| Compound | Symmetry | Case | Functional | E_form [eV atom⁻¹] |
|---|---|---|---|---|
| GaCuMg | Amm2 | - | DFT (r2SCAN) | -0.18 |
| BeCa2P2 | Ibam | - | LAK | -1.10 |
| Cu2MnFeS4 | Cm | - | DFT (r2SCAN) | -0.59 |
| BNI | Aem2 | - | rev-vdW-DF2 | -0.88 |
| A-site-ordered perovskite Mn4CdCu3O12 | - | - | DFT (r2SCAN) | -1.56 |
| La3B2N4 | Immm | - | DFT (r2SCAN) | -1.51 |
| LiCu2PS4 | I-4 | no spin | DFT (r2SCAN) | -0.59 |
| Pt3K2Sb | P-1 | - | r2SCAN+rVV10 | -0.39 |
| Ta3Mn3C | P-31m | - | DFT (r2SCAN) | -0.09 |
| Cu3FeC4N4 | Cm | - | DFT (r2SCAN) | 0.41 |
| NH4FeBr3 | P1 | - | r2SCAN+rVV10 | -0.63 |
| Zr3Ca2Li5N7 | R3m | - | DFT (r2SCAN) | -1.26 |